| compound | symmetry | system | method | remark | result |
|---|---|---|---|---|---|
| ordered AuAlSe₀.₅Te₁.₅ | C2, monoclinic | - | r²SCAN | - | m_e* 0.09 m_0 |
| Ca3Fe2O5Br2 | I4/mmm | on the lattice of Ca3Fe2O5Cl2 | HSE | - | largest atomic spin magnetic moment 4.219 μB |
| W-Fe-Co compound W₃FeCo₄ | I4/mmm, tetragonal | at the lattice parameters of Cr₃FeCo₄ | GGA-PBEsol | - | total magnetic moment per atom 0.00 μ_B/atom |
| Y2Co4SiGe | Amm2 | spins ferromagnetic | GGA-PBEsol | - | calculated band-gap energy 0.00 eV |
| Zn5HgSe3Te3 | P3m1 | - | GGA-PBEsol | - | heat of formation -0.43 eV/atom |
| CaSbAsO₆ | P3̄1m, trigonal | - | MACE-MPA-0 (machine-learned potential) | without LO-TO splitting | maximum zone-center phonon frequency (no LO-TO splitting) 692 cm⁻¹ |
| TaNb3Co4P4 | Pm | at 9 GPa | SevenNet-0 (machine-learned potential) | - | mean atomic volume 12.4 Å³ per atom |
| SrSnZnSb2 | Cmc21 | - | r²SCAN | - | density of electronic states g(E) within roughly 0.2 eV on either side of the Fermi level 0.105 states/eV per atom |